DFT results

C on O's site next to Si on Al's site in α-Al2O3 (R-3c) (in its lowest form at each charge) was studied in DD-r2SCAN (remark: the supercell may bias an open shell's anisotropy; not checked against measurements), where its slope of the defect formation energy versus biaxial strain in the (001) plane (tensile positive) for charge state 0 equals -83 meV/%, its strain derivative of the defect formation energy for uniaxial stress along [100] (tensile strain positive), charge state 0, minimum over defect orientations equals -44 meV/% and its strain sensitivity of the defect formation energy under [100] uniaxial tensile stress, signed maximum over orientations (q = 0) equals -22 meV/%.

An In–Ti defect pair (In_Hf–Ti_Hf) in monoclinic HfO₂ (#14) (lowest formation energy configuration for each q) was studied in r2SCAN (remark: the pair may not be bound; the supercell may bias an open shell's anisotropy; not checked against measurements), where its dE_f/dε_∥ ((001) biaxial strain, tension positive, charge state -3, EF = E_VBM) equals -173 meV/% and its formation energy strain slope, uniaxial tension ∥ [100], q = -3, EF − E_VBM = 0 equals -169 meV/%.

A Ga–N defect pair (Ga_Si–N_O) in α-quartz SiO₂ (lowest formation energy configuration for each q) was studied in HSE06 (remark: the supercell may bias an open shell's anisotropy; not checked against measurements), where its slope of the defect formation energy versus biaxial strain in the (001) plane (tensile positive) for charge state 0 equals -65 meV/%, its strain derivative of the defect formation energy for uniaxial stress along [100] (tensile strain positive), charge state 0, minimum over defect orientations equals -57 meV/% and its strain sensitivity of the defect formation energy under [100] uniaxial tensile stress, signed maximum over orientations (q = 0) equals -1 meV/%.